First-principles data

compound	symmetry	case	method	elastic strain energy per atom under a compressive strain of 24% [meV atom⁻¹]
cadmium telluride (CdTe)	F-43m, no. 216	compression ∥ [111], all other σ_ij = 0	DFT-r2SCAN	295.2